crystal  space group  case  theory  remark  result
Cs₂HfCl₄Br₂  C2/m  -  DD-RSH-CAM+SOC  -  calculated band gap 6.72 eV
RbScTe₂  R3̄m  -  PET-OMat-S (machine-learned potential)  -  bulk modulus K 29 GPa
Ba₂SrH₃O₃Br₃  R3  +2% uniaxial strain along [11-20]  optB88-vdW  -  ΔE vs. the undeformed cell 0.959 meV atom⁻¹; axial stress under uniaxial loading (tensile positive) 0.727 GPa
Al3N2As  P3m1  -  HSE06  -  mean atomic volume 13.8 Å3/atom
vanadium(IV) sulfide  P4₂/mnm  -  r2SCAN+D3(BJ)  -  mean atomic volume 17.1 Å3/atom
Au₃Pd  Fmmm  -  LDA  -  electronic DOS in a window of about ±0.4 eV centered on the Fermi energy 0.347 states/eV per atom
calcite calcium carbonate  -  +2.25% biaxial strain in the (10-10) plane, other dimensions held  MN12-SX  -  calculated band gap 6.80 eV
CaIn₂Se₄  I422  -  r2SCAN+D3(BJ)-ATM  -  mean atomic volume 27.4 Å3/atom
InGa₄P₃As₂  R3m  +0.5% uniaxial strain along [11-20]  SevenNet-0+D3(BJ) (machine-learned potential)  -  lowest zone-centre optic mode frequency (negative when imaginary) 38.59 cm-1
Pb₇S₂SeTe₄  R3m  -  LDA  doubtful: the gap is so narrow that the bands may be inverted  hole effective mass (harmonic mean over directions) 0.086 mₑ
Ga₃SbNAs₃  Pmm2  -  PET-OMat-S (machine-learned potential)  without LO-TO splitting  highest-frequency Γ mode without LO–TO splitting 399 cm-1
CsRbLi₂Zn₂O₄  C222  -1% uniaxial strain along [001]  r2SCAN+D3(BJ)-ATM  -  ΔE vs. the undeformed cell 0.547 meV atom⁻¹; axial stress under uniaxial loading (tensile positive) -1.214 GPa
BaMgSe₂  P6₃/mmc  -  PBEsol  doubtful: two programs disagree under PBEsol  me* 0.19 mₑ
AlInW2O8  P-3m1  -  HSE06  -  mean atomic volume 17.0 Å3/atom
NbRhPb  F4̄3m  -  HSE06  -  calculated smallest direct gap 1.653 eV
CaCu2SiTe4  I-42m  -  r2SCAN  -  mean atomic volume 29.5 Å3/atom
Zr₃InN  Pmmm  -  PBEsol  -  intrinsic resistivity at 300 K 65.7 μΩ-cm
cubic double perovskite barium zinc tungstate  -  +1.2% biaxial strain in the (110) plane  HSE06  -  calculated band gap 4.53 eV
SnSi3  Cmcm  -1% biaxial strain in the (001) plane  GFN1-xTB (tight binding)  -  mean atomic volume 23.6 Å3/atom
Sc2AgAl  P4/mmm  on the lattice of Sc2CuAl  HSE06  -  electronic DOS in a window of about ±0.2 eV centered on the Fermi energy 0.439 states/eV per atom; mean carrier speed at the Fermi energy 5.095 10⁵ m/s
Ca₄Zn₃HgAs₄  P1  -  HISS  -  mean atomic volume 23.6 Å3/atom
La₂InGa  Fm3̄m  -  PBEsol  -  bulk modulus K 57 GPa
InGa₂AlSbAs₃  Amm2  -  SCAN  doubtful: it includes the strain energy of another functional's geometry  mixing enthalpy with respect to Amm2 InGa₂AlSb₄ and Amm2 InGa₂AlAs₄ 40.09 meV atom⁻¹
V₃Cr  P4/mmm  -  HSE06  -  electronic DOS in a window of about ±0.2 eV centered on the Fermi energy 1.028 states/eV per atom; mean carrier speed at the Fermi energy 4.455 10⁵ m/s; C11 300.7 GPa; C12 229.8 GPa; C13 169.6 GPa; C33 243.5 GPa